DFT results

At the r²SCAN+D3(BJ) level, a neutral He interstitial in KHO [P21/c] (24-atom cell, from the pure elements) shows a defect formation energy of 0.5 eV.

According to DFT (PBEsol), a neutral tellurium-on-selenium antisite defect in K$_{2}$Sb$_{2}$SeTe$_{3}$ [P1] (32-atom cell, from the pure elements) has a defect formation energy of 0.4 eV.

At the DFT (PBEsol) level, a neutral copper-on-cadmium antisite defect in stannite copper cadmium germanium sulfide (32-atom cell, from the pure elements) shows a defect formation energy of 0.8 eV.

At the r2SCAN meta-GGA level, a neutral vacancy on the iron sublattice in Ga$_{9}$Fe$_{2}$La [P6/mmm] (24-atom cell, from the pure elements) shows a defect formation energy of 0.5 eV.

According to r²SCAN+rVV10, a neutral vacancy on the scandium sublattice (site 2 of 3) in AlScN$_{2}$ [P2/m] (32-atom cell, from the pure elements) has a defect formation energy of 9.8 eV.

At the LAK level, a neutral interstitial oxygen atom in magnesium telluride [Imm2] (under +0.5% of biaxial strain in the (110) plane, 32-atom cell, Mg-rich) (remark: doubtful: it includes the strain energy of another functional's geometry) shows a defect formation energy of -0.4 eV.

According to PET-MAD-S 1.6 (machine-learned potential), a neutral vacancy on the niobium sublattice in Cu$_{4}$PdNb [F-43m] (24-atom cell, from the pure elements) has a defect formation energy of 2.6 eV.

According to HSE06 hybrid DFT, a neutral La vacancy (site 1 of 2) in La3FeAl2O9 [P-3m1] (45-atom cell, from the pure elements) (remark: doubtful: it includes the strain energy of another functional's geometry) has a defect formation energy of 12.1 eV.

At the HSE06 hybrid DFT level, a neutral silver-on-tin antisite defect in SnAg$_{2}$Sb [P2$_{1}$/m] (32-atom cell, from the pure elements) (remark: doubtful: it includes the strain energy of another functional's geometry) shows a defect formation energy of 0.1 eV.

At the r2SCAN meta-GGA level, the neutral copper self-interstitial in Cu$_{6}$ScO$_{8}$ [Fm-3m] (60-atom cell, from the pure elements) shows a defect formation energy of 1.9 eV.

According to HSE06 hybrid DFT, a neutral In-on-Zn antisite in CaZnIn [P31m] (27-atom cell, from the pure elements) (remark: doubtful: it includes the strain energy of another functional's geometry) has a defect formation energy of -0.4 eV.

At the DFT (PBEsol) level, the neutral fluorine self-interstitial in Pb$_{3}$Sr$_{5}$F [Fmmm] (36-atom cell, from the pure elements) shows a defect formation energy of -4.4 eV.

According to DFT (PBEsol), a neutral vacancy on the oxygen sublattice (next to 2 Ti) in tetragonal BTO (30-atom cell, from the pure elements) (remark: doubtful: the cell, or its vacuum, may be too small for this result) has a defect formation energy of 5.5 eV.

At the DFT-LDA level, a neutral vacancy on the copper sublattice (site 1 of 3) in Ga$_{4}$Cu$_{3}$InO$_{8}$ [Pmm2] (32-atom cell, from the pure elements) (remark: doubtful: it includes the strain energy of another functional's geometry) shows a defect formation energy of 1.3 eV.

At the PET-MAD-S 1.6 (machine-learned potential) level, the neutral gold self-interstitial in CuAuPdY$_{3}$Mg$_{3}$ [P3] (27-atom cell, from the pure elements) shows a defect formation energy of -0.2 eV.

At the HSE06 hybrid DFT level, a neutral interstitial helium atom in MoNbTa$_{2}$B$_{4}$ [Amm2] (24-atom cell, from the pure elements) (remark: doubtful: it includes the strain energy of another functional's geometry) shows a defect formation energy of 6.4 eV.